optB88-vdW//rev-vdW-DF2 predicts that MoOF3 adsorbed on Mo(111) (remark: the same calculation in rev-vdW-DF2 missed its lab check on binding energies; some starts fell apart, so it may be short-lived) has a free energy of adsorption with harmonic vibrational contributions at 200 °C and 10 Pa of -4.08 eV, a free energy of adsorption with harmonic vibrational contributions at 300 °C and 10 Pa of -3.77 eV and a free energy of adsorption with harmonic vibrational contributions at 400 °C and 10 Pa of -3.46 eV.